First-principles data

Compound & Space group & Case & Functional & Remark & E$_{form}$ [eV] \\
\hline
ZrNb2C3 & Immm & neutral C vacancy (site 1 of 2), 30-atom cell, from the pure elements & r2SCAN+SOC & doubtful: it includes the strain energy of another functional's geometry & 0.3 \\
Ta2Nb4C3N3 & P-3m1 & neutral C interstitial, 48-atom cell, from the pure elements & r2SCAN+SOC & doubtful: it includes the strain energy of another functional's geometry & 4.4 \\
Y$_{4}$AuGaO & P2$_{1}$/m & $\mathrm{Ga_{Y}}^{0}$ (next to 1 O), 28-atom supercell, elemental reference states & PBEsol & - & 1.2 \\
Ir$_{2}$Cu$_{3}$Al$_{3}$ & P3m1 & $\mathrm{Vac_{Ir}}^{0}$ (next to 6 Al and 5 Cu), 32-atom supercell, elemental reference states & vdW-DF & doubtful: it includes the strain energy of another functional's geometry & 1.7 \\
PdCu$_{4}$Sb & F$\bar{4}$3m & $\mathrm{Sb_{Pd}}^{0}$, 24-atom supercell, elemental reference states & rev-vdW-DF2 & doubtful: it includes the strain energy of another functional's geometry & 1.2 \\
Heusler ZrAu$_{2}$In & Fm$\bar{3}$m & $\mathrm{Vac_{In}}^{0}$, 32-atom supercell, elemental reference states & r²SCAN & - & 0.7 \\
In3GaAl3As7 & Imm2 & neutral Al vacancy (site 2 of 3), 28-atom cell, from the pure elements & r²SCAN & doubtful: it includes the strain energy of another functional's geometry & 4.3 \\
LaScAl$_{4}$ & C2/m & $\mathrm{Vac_{Sc}}^{0}$, 36-atom supercell, elemental reference states & r²SCAN & - & 1.6 \\